Simulation summary

## MoO(OH)Br$_{2}$* + H* → MoOBr$_{2}$* + H$_{2}$O* on Mo(321)
rev-vdW-DF2 results
remark: this method missed its lab check; only an estimate, as no saddle converged; further bonds break past the saddle
activation energy E$_{a}$ (reference: reactants adsorbed separately): 1.30 eV

## Langmuir–Hinshelwood step cyclo[CCH(O)CH$_{2}$CH$_{2}$CCHCH$_{2}$CH$_{2}$](a) + O(a) → cyclo[CCH(O)CH$_{2}$CH$_{2}$CCHCH$_{2}$CH](a) + OH(a) over Ru(0001)
RPBE//rev-vdW-DF2 results
activation energy E$_{a}$ (reference: reactants adsorbed separately): 1.40 eV